Q: What does B2GP-PLYP-D3(BJ)//ωB97X-D3(BJ) give for the dissociation of ScH₂(OH) into ScH(OH) and H in the gas phase (remark: not checked against measurements)?
A: The bond dissociation energy at 0 K is 3.02 eV.

Task: estimate the harmonic transition-state theory on r²SCAN+rVV10//rev-vdW-DF2 result for the reaction cyclo[CH2CH2CH2CH2CH2CH2]* → cyclo[CH2CH2CH2CH2CH2CH]* + H* on Mo/N-terminated β-Mo2N(001) (remark: the same calculation in rev-vdW-DF2 missed its lab check on barriers).
Answer: log10 of the forward rate constant in s⁻¹ (200 °C) 5.6, log10 of the forward rate constant in s⁻¹ (300 °C) 6.7, log10 of the forward rate constant in s⁻¹ (400 °C) 7.5, log10 of the backward rate constant in s⁻¹ (300 °C, per site at unit coverages) 4.8 and log10 of the reaction probability per collision from the gas (300 °C) -1.6

Q: What does rev-vdW-DF2 give for SiCl3OC(CH3)(CHC(CH3)(O)) adsorbed on Co/Si-terminated CoSi(100) (remark: a lower, chelated state may have been missed)?
A: The zero-point energy change on adsorption is -0.04 eV, the net Bader charge on the adsorbate is -0.81 e, the work function change on adsorption (one adsorbate per 1.56 nm²) is -0.50 eV and the highest harmonic wavenumber of the adsorbate is 3065 cm-1.

Task: estimate the DFT-r2SCAN result for a Zn atom (neighbours O at 1.87, 2.06, 2.20 and 2.20 Å; H at 1.90 Å; nearest metal Ga at 2.85 Å; 1.9 Å from the defect) at an O vacancy holding two H (charge 0; as two H on metals; the missing O was bonded to 2 In and 2 Zn; nearest metals Zn at 2.0 Å, In at 2.1 Å, In at 2.2 Å, Zn at 2.5 Å and Zn at 3.4 Å) in amorphous phase of In-Ga-Zn-O with 2:1:1 cation stoichiometry (remark: not checked against measurements; a learned potential made the glass; with the core hole its sign may differ).
Answer: initial-state Zn 1s binding-energy shift (relative to its element's mean in the defect-free film) 0.72 eV and initial-state Zn 1s binding-energy shift (relative to the same atom without the defect) 0.82 eV

Task: estimate the transition-state theory on ωB97M-V//r²SCAN+rVV10 result for HfCl4 adsorbed on a full inhibitor layer of (dimethylamino)trimethylsilane (bound by SiMe3(NMe2) + H* → SiC3H9* + C2H7N; 3.9 per nm²) on a-Ta₂O₅ slab with 4.7 surface OH per nm² (1.27 nm² cell) (remark: not checked against measurements; one patch of a glass that a learned potential made; the slab has a lower form; with estimated vibrations).
Answer: log10 of the rate constant of molecular desorption in s⁻¹ (150 °C) 12.1 and log10 of the rate constant of molecular desorption in s⁻¹ (250 °C) 13.0

Q: What does r²SCAN + Boltzmann transport give for D022 Al3Ti(112) roughened by 0.5 monolayer of its own atoms on random lattice sites (mean of 2 samples, 110 Å² surface cell) (remark: this method missed its lab check on pure metals)?
A: The diffuseness 1 - p of electron scattering (share of drift momentum lost, 0 if specular) is 0.889, the added resistivity times thickness per surface of a thick film (averaged over current directions) is 22.46 μΩ cm nm, the added resistivity times thickness per surface of a thick film (current along [11-1]) is 26.21 μΩ cm nm and the added resistivity times thickness per surface of a thick film (current along [1-10]) is 18.71 μΩ cm nm.

Q: What does ωB97M-V//ωB97X-D3(BJ) give for gaseous AgH (name: silver monohydride)?
A: The Ag 5s share of the extra electron's orbital in the relaxed anion is 48 %, the H 1s share of the extra electron's orbital in the relaxed anion is 21 %, the share of the extra electron's orbital in the relaxed anion that lies outside the free atoms' occupied shells is 30 % and the root-mean-square radius of the extra electron's orbital in the relaxed anion is 2.6 Å.

Q: What does binary-encounter-Bethe (BEB) theory on Hartree-Fock orbitals with an ωB97M-V threshold give for gaseous EtSH (name: ethanethiol) (remark: not checked against measurements)?
A: The electron-impact ionization rate coefficient (Maxwellian electrons, kT = 2 eV) is 3e-16 m³/s, the electron-impact ionization rate coefficient (Maxwellian electrons, kT = 3 eV) is 2.2e-15 m³/s, the electron-impact ionization rate coefficient (Maxwellian electrons, kT = 5 eV) is 1.4e-14 m³/s and the electron-impact ionization rate coefficient (Maxwellian electrons, kT = 10 eV) is 6.8e-14 m³/s.

Q: What does RPBE//rev-vdW-DF2 give for the reaction CCC* → C2* + C* on Al-terminated RuAl(100) (remark: not checked against measurements)?
A: The reaction energy (each species adsorbed separately) is 0.09 eV.

Q: What does ωB97M-V//ωB97X-D3(BJ) give for the gas-phase dissociative ionization e⁻ + BH2Et → BHEt⁺ + H + 2 e⁻ (remark: not checked against measurements)?
A: The thermochemical threshold energy at 0 K is 11.19 eV.

Task: estimate the HSE06 on r²SCAN+rVV10 geometries result for a free-standing HfO₂ slab (parent phase: tetragonal P42/nmc, orientation: (110), cation layers: 6) (indexed on a 3.6 × 3.6 × 5.2 Å cell, with 3 H2O taken up on each face per 26 Å² cell) (remark: the same calculation in r2SCAN+rVV10 missed its lab check; the bare film was held to its symmetry).
Answer: energy change from the bare film (per H2O taken up, negative if favorable) -1.225 eV

Task: estimate the harmonic transition-state theory on optB88-vdW//rev-vdW-DF2 result for the reaction AlBrCl2* → AlBrCl* + Cl* on Al-terminated γ-TiAl(110) (remark: the same calculation in rev-vdW-DF2 missed its lab check on barriers).
Answer: log10 of the forward rate constant in s⁻¹ (200 °C) 10.6, log10 of the forward rate constant in s⁻¹ (300 °C) 11.0, log10 of the forward rate constant in s⁻¹ (400 °C) 11.3, log10 of the backward rate constant in s⁻¹ (300 °C, per site at unit coverages) 11.8 and log10 of the reaction probability per collision from the gas (300 °C) 0.0

Task: estimate the rev-vdW-DF2//r²SCAN+rVV10 result for the etch step (*O)2SiF2 + CF2(g) → (*O)SiF2-CF2-*O (CF2 inserting into the Si-O back bond) on amorphous SiO2 with 4.1 F per nm² (at a site with one Si that starts bonded to F at 1.56, F at 1.58, O at 1.60 and O at 1.61 Å, whose 1.61 Å bond breaks, 1.45 nm² cell) (remark: not checked against measurements; one patch of a glass that a learned potential made; one site of one small amorphous model; the surface is metastable, as it has a lower form).
Answer: adsorption energy before reaction (negative if bound) -0.23 eV, reaction energy (from the separated reactants to the product) -0.71 eV and reaction energy (from the separated reactants to the product, at the best site found) -0.88 eV

Task: estimate the r²SCAN+rVV10 result for a Si dangling bond (backed by three Si) near the interface of Al2O3 on Si(001) (0.9 Å into the Si from interface 1, the upper (001) face of Si against Al2O3, total charge 0, reaction: Si-H + HF → Si-F + H2) (remark: one path at one site in one model; the bonds that change differ from those named; not checked against measurements).
Answer: forward barrier 1.79 eV, reverse barrier 1.82 eV and reaction energy (final less initial state) -0.03 eV

Q: What does binary-encounter-Bethe (BEB) theory on Hartree-Fock orbitals with an ωB97M-V threshold give for gaseous MoCl2Br (name: bromodichloromolybdenum) (remark: not checked against measurements; Hartree-Fock's electronic state may differ from DFT's)?
A: The total electron-impact ionization cross section at 10 eV is 0.0605 Å², the total electron-impact ionization cross section at 12 eV is 0.255 Å², the total electron-impact ionization cross section at 15 eV is 1.79 Å², the total electron-impact ionization cross section at 20 eV is 5.40 Å², the total electron-impact ionization cross section at 30 eV is 9.83 Å² and the total electron-impact ionization cross section at 50 eV is 13.2 Å².

Task: estimate the r²SCAN ΔSCF on r²SCAN+rVV10 geometries result for a Cl atom (in Cl3Hf; bonded to Hf) of the adsorbed product of the step HfCl4 → HfCl3* + Cl* on adsorbate-free W(110) (coverage 0.88 per nm²) (remark: not checked against measurements; the product may have lower forms; a charge-transfer final state, so the main line may lie higher).
Answer: core-level Cl 2p3/2 binding-energy shift (relative to Cl bonded to Hf in gaseous HfCl4, after adding the adsorbate-free surface's work function) -2.44 eV and final-state (screening) part of the Cl 2p3/2 shift (relative to Cl bonded to Hf in gaseous HfCl4, after adding the adsorbate-free surface's work function) -1.96 eV

Q: What does RPBE//rev-vdW-DF2 give for CH₃F on the (321) surface of molybdenum (remark: the same calculation in rev-vdW-DF2 missed its lab check)?
A: The adsorption energy (negative if bound) is -0.07 eV and the formation energy (against CH4(g), HF(g) and H2(g)) is 1.14 eV.

Q: What does harmonic transition-state theory on optB88-vdW//rev-vdW-DF2 give for CH₂C* → CHC* + H* on the N-terminated ε-TaN(101̄1) surface (remark: the same calculation in rev-vdW-DF2 missed its lab check on barriers)?
A: The log10 of the forward rate constant in s⁻¹ (200 °C) is 6.9, the log10 of the forward rate constant in s⁻¹ (300 °C) is 7.9, the log10 of the forward rate constant in s⁻¹ (400 °C) is 8.7 and the log10 of the backward rate constant in s⁻¹ (300 °C, per site at unit coverages) is 3.7.

Task: estimate the r²SCAN on HSE06 geometries result for a N vacancy in sinoite (disilicon dinitride oxide) (charge +2, spin 1/2, about C1 symmetry, nucleus: Si with 1 O at 1.59 Å and 2 N at 1.69 to 1.70 Å, with the most spin) (remark: this charge is never the stable one; the isotropic part lacks core polarization).
Answer: isotropic ²⁹Si hyperfine coupling a -269 MHz and axial ²⁹Si hyperfine coupling b (A∥ = a + 2b) -28.6 MHz

Task: estimate the rev-vdW-DF2 result for monoclinic molybdenum dioxide (#14) (remark: not checked against measurements).
Answer: harmonic free energy of formation at 200 °C (from solid Mo and O2 gas at 1 bar) -1.773 eV/atom, harmonic free energy of formation at 300 °C (from solid Mo and O2 gas at 1 bar) -1.710 eV/atom and harmonic free energy of formation at 400 °C (from solid Mo and O2 gas at 1 bar) -1.648 eV/atom

Task: estimate the PBEsol on r²SCAN+rVV10 geometries result for an unsupported 6-cation-layer slab model of the rutile (P42/mnm) TiO₂ (100) surface (2×2 cell, with 5 H2O taken up on each face per 54 Å² cell) (remark: the same calculation in r2SCAN+rVV10 missed its lab check).
Answer: surface energy (mean of both faces, relative to the crystal and free H2O at 0 K) -0.58 J/m2 and energy change from the bare film (per H2O taken up, negative if favorable) -0.941 eV

Task: estimate the harmonic transition-state theory on r²SCAN+rVV10//rev-vdW-DF2 result for the reaction SiH* → H* + Si* on Rh(211) precovered with 20.6 Si per nm² (1.07 nm² cell) (remark: the same calculation in rev-vdW-DF2 missed its lab check on clean surfaces' barriers; the surface itself rearranges; the layer rearranges into a lower form than its reference; the layer has a lower arrangement that the search missed; the barrier may be too high, as the path starts above the reactants' lowest state; counts from the reactant's rearranged layer; the top may be too high, as its layer is in a higher form than the reactant's; a lower path, on which other bonds change too, may exist; the slab's lower magnetic state isn't used).
Answer: log10 of the forward rate constant in s⁻¹ (200 °C) 1.4, log10 of the forward rate constant in s⁻¹ (300 °C) 3.4 and log10 of the forward rate constant in s⁻¹ (400 °C) 4.8

Q: What does PBEsol (partly with r²SCAN force constants) + T-matrix and Boltzmann transport give for Au on In's site in ZnInGaO4 (R3m) (ordered model, charge +2, no free-carrier scattering, 1e20 defects/cm³, averaged over directions) (remark: the same calculation in r2SCAN missed its lab check on dopants that give free carriers; the defect's scattering is probably a little low; the change in the bonds probably reaches beyond the atoms calculated; the real, disordered material conducts heat much less well)?
A: The lattice thermal conductivity at 300 K (free paths limited by boundaries to 20 nm) is 4.78 W/(m K), the lattice thermal conductivity at 300 K (free paths limited by boundaries to 100 nm) is 8.10 W/(m K) and the lattice thermal conductivity at 300 K (free paths limited by boundaries to 1000 nm) is 13.6 W/(m K).

Q: What does r²SCAN-D4//ωB97X-D3(BJ) give for gaseous WCp2H (name: bis(cyclopentadienyl)hydridotungsten) (remark: not checked against measurements)?
A: The vertical ionization energy is 6.06 eV, the adiabatic ionization energy is 5.94 eV, the vertical electron affinity is 0.40 eV, the adiabatic electron affinity is 0.58 eV and the anion vertical detachment energy is 0.63 eV.

Task: estimate the DFT-r2SCAN result for an O atom (bonded to 1 In and 3 Zn at 1.99 to 2.25 Å) in amorphous phase of In-Ga-Zn-O with 5:1:6 cation stoichiometry (defect-free, quenched sample 4) (remark: such values missed their lab check; a learned potential made the glass).
Answer: quadrupole coupling C_Q of ¹⁷O -1.30 MHz and field-gradient asymmetry η 0.76

Q: What does r²SCAN+rVV10 give for the reaction Si-H* + InMe3 → Si-InMe2* + CH4 (ligand exchange on a hydrogen-ended surface) on H-terminated Si(111) (one H per surface Si atom) (1.15 nm² cell) (remark: not checked against measurements)?
A: The activation barrier (from the adsorbed state) is 1.08 eV, the transition-state energy (relative to the separated reactants) is 0.67 eV, the reverse barrier (from the adsorbed products) is 2.09 eV and the overall barrier (largest rise from any state to a later one, desorption included) is 1.08 eV.

Q: What does r²SCAN+rVV10//rev-vdW-DF2 give for the reaction CHCCH* → CHC* + CH* on Ni/Si-terminated NiSi(111) (remark: the same calculation in rev-vdW-DF2 missed its lab check; the barrier may be too low, as DFT didn't follow the whole path)?
A: The activation barrier from the adsorbed reactant is 1.88 eV.

Task: estimate the ωB97M-V/SMD//B3LYP-D4 result for aqueous Ga-As scission with H₃PO₄ as the etching species (Ga(OH)₂(H₂O)-AsH₂ cluster for GaAs) (6 further explicit waters, etchant at 1 mol/L, a path on which the metal first binds the new group) (remark: this method missed its lab check; includes the metal's uptake of water; the metal may hold too few waters).
Answer: Gibbs energy of the reactant complex relative to the separated reactants (25 °C) -27.7 kJ/mol, Gibbs energy of the first transition state relative to the separated reactants (Ga-O forms, 25 °C) -9.4 kJ/mol, Gibbs energy of the first intermediate relative to the separated reactants (with the bond whole and a new group other than water on the metal, 25 °C) -50.3 kJ/mol, Gibbs energy of the second transition state relative to the separated reactants (H transfer, 25 °C) 30.9 kJ/mol and Gibbs energy of the second intermediate relative to the separated reactants (with the bond whole and a new group other than water on the metal, 25 °C) -15.4 kJ/mol

Q: What does rev-vdW-DF2 give for the elementary step Mo(PF₃)₃* + * → Mo(PF₃)₂* + PF₃* on tetragonal MoSi₂(112) with Si termination?
A: The Mo-P distance in the transition state (breaking bond) is 3.10 Å, the magnitude of the transition state's imaginary frequency (rigid slab) is 125 cm-1, the net Bader charge on the adsorbate in the transition state is -0.12 e and the zero-point correction to the forward barrier is -0.05 eV.

Q: What does PBEsol + dilute-defect thermodynamics give for a Si-on-Ni antisite in trinickel silicide (#221) (remark: not checked against measurements)?
A: The effective formation energy at low temperature (stoichiometric crystal) is 1.21 eV.

Task: estimate the r²SCAN+rVV10 result for a free-standing (101) film of 8 cation layers cut from polar orthorhombic (Pca21) Hf0.5Zr0.5O2 (polar axis c, Hf and Zr in alternate planes, with 5 H2O taken up on each face per 37 Å² cell) (remark: not checked against measurements).
Answer: polar displacement in the film's middle as a share of the bulk's (along the bulk's direction) 58 %, polar displacement of the cations relative to the anions in the film's middle (in-plane magnitude) 0.171 Å and polar displacement of the cations relative to the anions in the film's middle (toward the positive face) 0.063 Å

Q: What does HSE06-D3(BJ)//r²SCAN+rVV10 give for the reaction Sb (adatom) + As (top layer) → Sb (top layer) + As (adatom) (an adatom's exchange into the top layer) on clean Si(001)-2×1, with its top layer of As (2.36 nm² cell) (remark: not checked against measurements; a lower path may exist; its electronic state is in doubt)?
A: The activation barrier is 1.61 eV and the reverse barrier is 0.32 eV.